Computed values

Within r2SCAN, Mo4N3 in Imm2, orthorhombic is found to have a density of 9.27 g/cm³, an energy above competing phases of 2 meV/atom and a states at Fermi level of 0.41 per eV per atom.

HgTl2O in R3m, rhombohedral was studied in r2SCAN, where its density equals 10.34 g/cm³, its energy above competing phases equals 9 meV/atom and its cohesive energy equals 2.36 eV/atom.

Within PBEsol, Sr4GaSi3 in Pmm2 is found to have a density of 3.79 g/cm³, an energy above competing phases of 2 meV/atom and a states at Fermi level of 0.34 per eV per atom.

Pd4Al in P2_13, cubic was studied in r2SCAN, where its density equals 10.22 g/cm³, its energy above competing phases equals 18 meV/atom, its cohesive energy equals 4.52 eV/atom and its states at Fermi level equals 0.40 per eV per atom.

Within r2SCAN, Cu2Al2TeS3 in C2, monoclinic is found to have a density of 4.14 g/cm³, an energy above competing phases of 46 meV/atom and a cohesive energy of 4.05 eV/atom.

Within r2SCAN, Nb2CAs MAX phase in P6_3/mmc, hexagonal is found to have a density of 7.88 g/cm³, an energy above competing phases of -6 meV/atom, a cohesive energy of 6.59 eV/atom and a states at Fermi level of 0.33 per eV per atom. Experimentally, Nb2CAs (P63/mmc) has a density of 8.025 g/cm³ (theoretical density from lattice parameters).

Within r2SCAN, Tm5Ni2Pd in I4/mcm is found to have a density of 10.22 g/cm³, an energy above competing phases of 13 meV/atom and a states at Fermi level of 0.89 per eV per atom.

Within r2SCAN, LiCa3Sb in Cmcm is found to have a density of 2.73 g/cm³, an energy above competing phases of 144 meV/atom, a cohesive energy of 2.60 eV/atom and a states at Fermi level of 0.56 per eV per atom.